Calculated properties

Q: What does LC-ωPBE-D3(BJ)/SMD//B3LYP-D4 give for the aqueous oxidation of the Ge-Se bond of GeH2(OH)-SeGeH3 (a cluster model of GeSe) by H2O2 (3 further explicit waters, etchant at 1 mol/L, multistep oxidation) (remark: this method missed its lab check; the change with temperature is unreliable; B3LYP-D4 and ωB97M-V disagree, so the saddle may be misplaced)?
A: The log10 of the Eyring rate constant per bond (s⁻¹) at 80 °C and 1 M etchant is -13.5.

Task: estimate the r²SCAN-D4/SMD//B3LYP-D4 result for the Si-O bond-breaking step in wet etching of a silylated oxide or low-k film by aqueous OH⁻ (cluster model Si(OH)3-OSi(CH3)3) (3 additional explicit H₂O, etchant at 1 mol L⁻¹, associative reaction path) (remark: this method missed its lab check; the change with temperature is unreliable).
Answer: log10 of the Eyring rate constant per bond (s⁻¹) at 80 °C and 1 M etchant 5.1

Q: What does LC-ωPBE-D3(BJ)/SMD//B3LYP-D4 give for the aqueous cleavage of the Si-O bond of Si-OH at a corner of the cage Si4O6, whose other corners bear H (a cluster model of SiO2) by water (helped by H3PO4) (3 additional explicit H₂O, etchant at 1 mol L⁻¹, associative reaction path) (remark: this method missed its lab check; the change with temperature is unreliable; a structure keeps a stray imaginary mode)?
A: The log10 of the Eyring rate constant per bond (s⁻¹) at 80 °C and 1 M etchant is 3.4 and the log10 of the Eyring rate constant per bond (s⁻¹) at 160 °C and 1 M etchant is 3.2.

Task: estimate the ωB97M-V/C-PCM//B3LYP-D4 result for the aqueous cleavage of the Ta-O bond of TaO(OH)2-OTaO(OH)2 (a cluster model of Ta2O5) by HF (no further explicit waters, etchant at 1 mol/L, a path on which the metal first binds the new group) (remark: this method missed its lab check; the change with temperature is unreliable; the metal has fewer neighbors than in many solids, so may react far more easily than its film; the metal may hold too few waters; ωB97M-V's barriers on metals are below measured ones; forms with a further bridge, which can be much lower, were left out).
Answer: log10 of the Eyring rate constant per bond (s⁻¹) at 80 °C and 1 M etchant -0.1

Task: estimate the PBE0-D3(BJ)/SMD//B3LYP-D4 result for Hf–O bond cleavage of the Hf(OH)3–OZr(OH)3 cluster (a doped/mixed HfO2 model) by HF plus H3O⁺ in water (with 3 extra waters treated explicitly, 1 mol L⁻¹ preassembled etchant, metal first coordinates the incoming group) (remark: this method missed its lab check; the change with temperature is unreliable; the metal has fewer neighbors than in many solids, so may react far more easily than its film; the metal may hold too few waters; ωB97M-V's barriers on metals are below measured ones; forms with a further bridge, which can be much lower, were left out).
Answer: log10 of the Eyring rate constant per bond (s⁻¹) at 80 °C and 1 M preassociated etchant 3.8

Q: What does PBE0-D3(BJ)/SMD//B3LYP-D4 give for Ge-Ge cleavage by OH⁻(aq) in SiGe modeled as the Ge(SiH3)2(OH)-GeH3 cluster (3 additional explicit H₂O, etchant at 1 mol L⁻¹, associative reaction path) (remark: this method missed its lab check; the change with temperature is unreliable; ωB97M-V's barriers for Ge and SiGe are far above those from measured etch rates)?
A: The log10 of the Eyring rate constant per bond (s⁻¹) at 80 °C and 1 M etchant is -1.0.

Q: What does ωB97M-V/C-PCM//B3LYP-D4 give for the aqueous oxidation of the Si-H bond of Si-H on the dimer of a nine-atom cage cut from Si(100) and capped with H (a cluster model of silicon) by H2O2 with HF (3 further explicit waters, etchant at 1 mol/L, its parts already together, one-step oxidation) (remark: this method missed its lab check; the change with temperature is unreliable)?
A: The log10 of the Eyring rate constant per bond (s⁻¹) at 80 °C and 1 M preassociated etchant is -10.1.

Task: estimate the r²SCAN-D4/SMD//B3LYP-D4 result for the aqueous cleavage of the W-O bond of WO2(OH)-OWO2OH (a cluster model of WO3) by acid hydrolysis with H3O⁺ (1 further explicit water, etchant at 1 mol/L, hydrolysis) (remark: this method missed its lab check; the change with temperature is unreliable; rough, as its top isn't a saddle; the metal has fewer neighbors than in many solids, so may react far more easily than its film; the metal may hold too few waters; with so few waters the barrier may be far off; ωB97M-V's barriers on metals are below measured ones; forms with a further bridge, which can be much lower, were left out).
Answer: log10 of the Eyring rate constant per bond (s⁻¹) at 80 °C and 1 M etchant 4.5 and log10 of the Eyring rate constant per bond (s⁻¹) at 160 °C and 1 M etchant 4.4

Task: estimate the PBE0-D3(BJ)/SMD//B3LYP-D4 result for the aqueous cleavage of the Si-Si bond of SiH(SiH3)2-SiH3 (a cluster model of silicon) by HF2⁻ (6 further explicit waters, etchant at 1 mol/L, associative path) (remark: this method missed its lab check; the change with temperature is unreliable; rough, as its top isn't a saddle).
Answer: log10 of the Eyring rate constant per bond (s⁻¹) at 80 °C and 1 M etchant -9.0

Q: What does DLPNO-CCSD(T)/CBS//B3LYP-D4 plus ωB97M-V/SMD solvation give for the Si-Si bond-breaking attack of OH⁻(aq) on the SiH(SiH3)F-SiH3 cluster model of silicon (3 additional explicit H₂O, etchant at 1 mol L⁻¹, associative reaction path) (remark: this method missed its lab check)?
A: The log10 of the Eyring rate constant per bond (s⁻¹) at 25 °C and 1 M etchant is 5.9.

Q: What does PBE0-D3(BJ)/SMD//B3LYP-D4 give for the aqueous Zr(OH)F2-OZr(OH)3 + OH⁻ reaction (Zr–O cleavage, ZrO2 cluster model) (explicit solvation by 3 extra waters, 1 molar etchant, hydrolytic mechanism) (remark: this method missed its lab check; the change with temperature is unreliable; the metal has fewer neighbors than in many solids, so may react far more easily than its film; the metal may hold too few waters; ωB97M-V's barriers on metals are below measured ones; forms with a further bridge, which can be much lower, were left out)?
A: The log10 of the Eyring rate constant per bond (s⁻¹) at 80 °C and 1 M etchant is 4.8.

Q: What does r²SCAN-D4/SMD//B3LYP-D4 give for the aqueous cleavage of the Ge-O bond of Ge(OH)3-OSiH3 (a cluster model of SiGe's oxide) by HF (no further explicit waters, etchant at 1 mol/L, associative path) (remark: this method missed its lab check; the change with temperature is unreliable)?
A: The log10 of the Eyring rate constant per bond (s⁻¹) at 80 °C and 1 M etchant is 2.1.